Calculated properties

An O atom (bonded to 2 In and 2 Zn; to 1 In and 3 Zn without the defect; 3.61 Å from the defect) at interstitial H (charge +1; as a hydroxyl; nearest metals Zn at 2.4 Å, Zn at 2.4 Å, Zn at 2.5 Å, Zn at 2.5 Å and In at 3.0 Å) in amorphous indium-zinc oxide (1:3 In:Zn) was studied in LAK on r2SCAN geometries (remark: such values missed their lab check; a learned potential made the glass; includes a lasting rearrangement of the glass), where its nuclear quadrupole coupling constant C_Q of ¹⁷O equals 4.46 MHz.
Within binary-encounter-Bethe (BEB) theory on G0W0 levels//ωB97X-D3(BJ), gaseous AlOI (name: iodooxoaluminium) (remark: this method missed its lab check) is found to have a peak value of the total electron ionisation cross-section Q_ion of 9.86 Å².
A Se-on-N substitution in beta-N4Si3 (#176) (charge +2, spin 1/2, on the N site with 3 Si at a mean 1.73 Å, about C3h symmetry, nucleus: Si with 4 N at 1.72 to 1.74 Å, 4.4 Å from the atom with the most spin, mean of 6 alike) was studied in r2SCAN on HSE06 geometries (remark: the isotropic part lacks core polarization), where its A_iso(²⁹Si) equals 0.52 MHz and its anisotropic HF interaction constant b for ²⁹Si (defined by A∥ = a + 2b) equals -0.12 MHz.
Within r2SCAN on PBEsol geometries, randomly placed Pt atoms on Co sites in CoSi2 (Fm-3m) (12.1 per 100 lattice sites, or 36% of the Co sites) is found to have a DOS at EF of 0.25 states/(eV atom).
Within LAK on r2SCAN geometries, an O atom (bonded to 2 Ga and 1 Zn at 1.80 to 2.06 Å) in amorphous gallium-zinc oxide (5:1 Ga:Zn) (defect-free, quenched sample 4) (remark: such values missed their lab check; a learned potential made the glass) is found to have a nuclear quadrupole coupling constant C_Q of ¹⁷O of 4.41 MHz.
Within TASK on r2SCAN geometries, InGaZnO4 (R3m) with I on 2.78% of the O sites (1.4×10²¹ cm⁻³) (crystal with Ga and Zn in separate layers, periodic array of neutral dopants, site beside 1 Ga and 3 Zn, at the undoped r2SCAN lattice, no spin-orbit coupling) (remark: the same calculation in HSE06 missed its lab check) is found to have a theoretical energy gap change of the dopant-free host with an equal number of excess electrons in a homogeneous neutralizing background of -0.034 eV, an optical band gap widening (undoped host, same electron concentration, jellium background) of 1.243 eV, an optical mass of the pristine host at the same free-electron density with compensating jellium of 0.473 m_0 and an unscreened Drude plasma energy with the dopants replaced by jellium at the same free-electron density of 1.99 eV.
An O atom (bonded to 2 Ga and 1 Zn; 3.10 Å from the defect) at an O vacancy (charge 0; the missing O was bonded to 3 Ga; nearest metals Ga at 1.5 Å, Ga at 1.6 Å, Ga at 2.6 Å, Ga at 3.5 Å and Zn at 3.5 Å) in amorphous InGaZnO_x (In/Ga/Zn molar ratio 1/4/1) was studied in HSE06 on r2SCAN geometries (remark: such values missed their lab check; a learned potential made the glass), where its nuclear quadrupole coupling constant C_Q of ¹⁷O equals 4.48 MHz.
Within HSE, a C-on-O substitution paired with a Ga-on-Zr substitution in monoclinic O2Zr (charge 0, spin 1/2, on the O site with 3 Zr at a mean 2.09 Å, about C1 symmetry, nucleus: O with 4 Zr at 2.13 to 2.36 Å, 2.81 Å from the atom with the most spin) (remark: this charge is never the stable one) is found to have a ¹⁷O A-tensor eigenvalue of smallest magnitude of -6.68 MHz, an intermediate-magnitude principal value of the ¹⁷O hyperfine tensor of -6.88 MHz, a ¹⁷O HFC principal value Aii (greatest in magnitude) of -14.5 MHz and an A_iso^core(¹⁷O) of 1.73 MHz.
An O atom (bonded to 2 Ga and 1 Zn; 3.11 Å from the defect) at an O vacancy (charge 0; the missing O was bonded to 3 Ga; nearest metals Ga at 1.4 Å, Ga at 2.2 Å, Ga at 2.8 Å, Zn at 3.3 Å and Ga at 3.3 Å) in amorphous gallium-zinc oxide (2:1 Ga:Zn) was studied in HSE06 on r2SCAN geometries (remark: such values missed their lab check; a learned potential made the glass), where its nuclear quadrupole coupling constant C_Q of ¹⁷O equals 4.65 MHz.
Within r2SCAN+rVV10, one Pb atom on free-standing monolayer 1T-HfS2 with two S vacancies, one in each face and as close as they can be (at the transition state for passing through) is found to have an atom-to-midplane distance of the sheet of 0.00 angstrom, a net Bader charge of Pb of -0.56 e, a shortest Pb-Hf distance of 2.67 angstrom and an energy cost of deforming the sheet of 1.95 eV.
Within r2SCAN+rVV10, w-AlN with 8.33% P on the anion sublattice (stress-free, Al48P4N44 cell, lowest unconstrained path found for polarization reversal in 48 formula units) (remark: not checked against measurements) is found to have a ferroelectric switching barrier of 85.7 meV per formula unit.
outdiffusion of fluorine at the ScSi(010) surface with Sc termination (axes c < a < b, 1.7 F atoms/nm², from its most stable site 2.15 to 4.3 Å deep to that up to 2.15 Å deep) was studied in BEEF-vdW on rescaled rev-vdW-DF2 geometries (remark: not checked against measurements), where its overall energy barrier without zero-point correction equals 1.75 eV.
The etch step (*Ge)GeH3 + HCl(g) → *GeH + GeH3Cl(g) (HCl breaking the last Ge-Ge back bond) on Ge(111) surface with each topmost Ge atom bonded to one H atom (1.25 nm² cell) was studied in r2SCAN+rVV10 (remark: not checked against measurements), where its E_ads = E(surface + reactant) − E(surface) − E(reactant) equals -0.13 eV, its relative energy of the separated products (separated reactants = 0) equals -0.07 eV, its E(adsorbed products) − E(separated reactants) equals -0.26 eV and its desorption energy E_des of the volatile product equals 0.20 eV.
Within optB88-vdW//rev-vdW-DF2, SiH3SiHSiH3 adsorbed on Ni/Si-terminated NiSi(111) precovered with 1.3 iPr-amd per nm² (1.54 nm² cell, iPr-amd: N,N'-diisopropylacetamidinate) (remark: the same calculation in rev-vdW-DF2 missed its lab check on clean surfaces; an adsorbed state may be short-lived) is found to have a formation energy relative to SiH4(g) and H2(g) of -1.01 eV.
A Sc-on-Ga substitution paired with Be in an interstitial position in wurtzite GaN (#186) (charge +2, Cs symmetry, local vibrational mode: the 2nd highest of 7) was studied in r²SCAN, where its wave number within the harmonic approximation equals 826 cm⁻¹.
The reaction Si-O + HCl → Si-Cl + H-O of one molecule with one Si-O bond in bond-switching model of amorphous SiO2 at normal density (at one 1.63 Å bond picked for a low product, with the attacked Si bonded to 4 O, and the leaving O to 2 Si at an angle of 130° to the bond) was studied in PBE0-D3(BJ) on r2SCAN+rVV10 geometries (remark: barely checked against measurements; the glass is a bond-switching model; probably about 0.2 eV too low, to judge by coupled cluster on molecules), where its ETS (vs. free gas + empty glass) equals 0.81 eV and its Ea (from the molecule's lowest state next to the bond) equals 1.11 eV.
Within r2SCAN+rVV10, H2O2 adsorbed at the hydroxylated (111) facet of bixbyite-structured In2O3 bearing 3.4 bridging OH groups per nm² (coverage 0.56 per nm², intact) is found to have a shortest bond from adsorbate O to surface In of 2.27 angstrom, a shortest H···acceptor distance in an O-H···O hydrogen bond from the adsorbate of 1.50 angstrom, a largest O-H bond length change, adsorbed minus free molecule of 0.067 angstrom and a largest Δr(O–O) upon adsorption of 0.010 angstrom.
the acidic hydrolysis of Si(OH)2F-OH at the Si-O bond by H3O⁺ in aqueous solution (3 further explicit waters, etchant at 1 mol/L, associative path) was studied in LC-ωPBE-D3(BJ)/SMD//B3LYP-D4 (remark: this method missed its lab check; probably too high, as the hydronium must stay beside the bond), where its ΔG‡ at 25 °C (maximum rise in G from the reactants or any prior minimum) equals 68.4 kJ/mol and its log10(k_Eyring/s⁻¹) per bond at 25 °C with 1 mol/L etchant equals 0.8.
gaseous SiHFBrI (name: bromofluoroiodosilane) was studied in G0W0@ωB97X-D3(BJ)//ωB97X-D3(BJ), where its ionisation energy of occupied level 7, counted from the highest, degenerate levels grouped equals 16.5 eV, its ionisation energy of occupied level 8, counted from the highest, degenerate levels grouped equals 16.7 eV and its ionisation energy of occupied level 9, counted from the highest, degenerate levels grouped equals 19.1 eV.
Within BEEF-vdW on rev-vdW-DF2 geometries, an ordered monolayer of the thiol C10H5F17S (R-SH → RS* + ½ H2, R = 1H,1H,2H,2H-perfluorodecyl) on bare (100)-oriented TiC surface (3.06 molecules per nm², 2 per cell) (remark: not checked against measurements) is found to have a SAM formation energy per molecule vs the unfunctionalized surface and gas-phase precursor (negative if exothermic) of -1.29 eV and a substrate workfunction (WF) before SAM deposition of 4.65 eV.
A Zn atom (bonded to 4 O; 3.61 Å from the defect) (the higher in coupling of 2 such) at an O vacancy (charge 0; the missing O was bonded to 1 In and 3 Zn; nearest metals Zn at 1.9 Å, In at 2.2 Å, Zn at 2.3 Å, Zn at 2.3 Å and In at 3.3 Å) in amorphous In-Zn oxide (In:Zn = 2:1) was studied in LAK on r2SCAN geometries (remark: such values missed their lab check; a learned potential made the glass; includes a lasting rearrangement of the glass), where its ⁶⁷Zn NQCC (C_Q) equals 17.3 MHz.
interstitial H near the HfO2/Si(001) interface (0.1 Å into the amorphous HfO2 from interface 2, the lower (001) face of Si against HfO2, bonded to 2 Si at charge +1, bonded to 1 Si at charge -1) was studied in r²SCAN (remark: one site in one model; shallow levels aren't counted), where its most stable defect charge state with the Fermi energy at the top of the silicon valence band equals 1 e and its equilibrium defect charge for the Fermi level at EC of Si equals -1 e.
A random distribution of F on the Si sublattice of zirconium silicide ZrSi2 (#63) (5.9 per 100 lattice sites, or 9% of the Si sites) was studied in GGA-PBEsol (remark: many defects may have changed form on relaxing), where its root-mean-square displacement of atoms from their ideal lattice positions equals 0.21 angstrom and its maximum principal strain relative to the perfect crystal at equal volume, in any cell, ±2 percentage points equals 0.9 %.
a t-HfO2 (001) slab in vacuum (P42/nmc, 6 cation layers) (indexed on a 3.6 × 3.6 × 5.2 Å cell, with 2 H2O taken up on each face per 25 Å² cell) was studied in r2SCAN on r2SCAN+rVV10 geometries (remark: not checked against measurements; the film left that phase as it relaxed, and what it became depends on the search), where its surface excess energy per unit area relative to the parent crystal and gaseous H2O at 0 K, averaged over both sides equals -0.529 J/m2 and its energy with respect to the bulk monoclinic (P21/c) phase and isolated H2O at 0 K equals 7.5 meV per cation.
Within transition-state theory on rev-vdW-DF2//r2SCAN+rVV10, the reaction N-AlMe(OiPr)* + NH2 → N-Al(OiPr)(CH2)* + NH3 (hydrogen abstraction by a radical; following N-H* + AlMe2(OiPr) → N-AlMe(OiPr)* + CH4; the grafted Al is bonded to one N and one NH2 of the surface) on NH2/H-terminated AlN(10-10) (one NH2 per surface Al, one H per surface N) (0.93 nm² cell) (remark: not checked against measurements) is found to have a common logarithm of the rate coefficient in s⁻¹ for reaction from the adsorbed state at T = 100 °C of 11.1, a common logarithm of the rate coefficient in s⁻¹ for reaction from the adsorbed state at T = 200 °C of 11.6, a common logarithm of the rate coefficient in s⁻¹ for reaction from the adsorbed state at T = 300 °C of 11.9 and a common logarithm of the rate coefficient in s⁻¹ for reaction from the adsorbed state at T = 400 °C of 12.1.
Within r²SCAN, Mo on Ti's site in TiSi (Pnma) (rich limits set by the pure elements or spontaneous vacancies, ignoring other compounds) (remark: not checked against measurements) is found to have a Mo impurity formation energy in the Ti-rich limit, referenced to bulk Mo of 1.06 eV and a Mo impurity formation energy in the Si-rich limit, referenced to bulk Mo of -0.55 eV.
the aqueous cleavage of the Mo-O bond of MoO2(OH)-OMoO2OH (a cluster model of MoO3) by Cl⁻ (3 further explicit waters, etchant at 1 mol/L, a path on which the metal first binds the new group) was studied in LC-ωPBE-D3(BJ)/SMD//B3LYP-D4 (remark: this method missed its lab check; includes the metal's uptake of water; the metal may hold too few waters; forms with a further bridge, which can be much lower, were left out), where its relative Gibbs energy of the pre-reactive complex (25 °C, separated reactants as zero) equals -17.8 kJ/mol, its relative Gibbs energy of TS1 (Mo-Cl formation, 25 °C, separated reactants taken as zero) equals 2.0 kJ/mol, its ΔG of the intermediate vs. separated reactants (bond intact, new ligand other than H2O on the metal, 25 °C) equals -18.0 kJ/mol and its free energy of the product complex with respect to the isolated reactants at 25 °C equals 4.2 kJ/mol.
Within RPBE, Cu_i migration along the (11-22) twin boundary of WC-structure TaN (remark: not checked against measurements; a path might leave an antisite behind) is found to have a lowest-direction migration energy relative to bulk of -3.33 eV and a migration barrier in the easiest direction minus the bulk's, plus the segregation energy of -10.59 eV.
Within rev-vdW-DF2//r2SCAN+rVV10, the reaction Hf* + F* + Hacac(g) → Hf(acac)* + HF(g) at a top Hf atom (originally bonded to 6 F) on HfF4(-111) (1.78 nm² cell) (remark: not checked against measurements) is found to have a ΔE_uptake of the ligand of -0.67 eV.
Ir migration by the vacancy mechanism in Nb (Im-3m) (on Nb's site, paired with a vacancy of Nb) was studied in PBEsol on r2SCAN geometries (remark: the same calculation in r2SCAN missed its lab check on differences between solutes), where its Ea for diffusion, equilibrium cv equals 4.57 eV and its diffusion activation energy at constant vacancy concentration equals 1.71 eV.
Within r²SCAN, a single H trapped at an O vacancy in amorphous In–Ta–O with an In:Ta cation ratio of 5:1 (Fermi level at the conduction band minimum, against ½O2 and ½H2) (remark: a learned potential made the glass; not checked against measurements; single trapped electrons weren't searched, and may be lower in hybrids; at some sites another trap is over 1 eV lower) is found to have a standard deviation of the site-dependent formation energy for the charge state q = -1 of 0.60 eV.
A Br-on-O substitution in β-Ga2O3 (charge +2, spin 1/2, on the O site with 3 Ga at a mean 1.91 Å, about C1 symmetry, nucleus: Ga with 5 O at 1.90 to 2.07 Å and 1 Br at 2.49 Å, 3.83 Å from the atom with the most spin) was studied in DD-PBE0 on HSE06 geometries (remark: this charge is never the stable one), where its ⁶⁹Ga nuclear quadrupole coupling eQV_zz/h equals -9.59 MHz and its spin density integrated over the atom's Voronoi cell equals -0.001 electrons.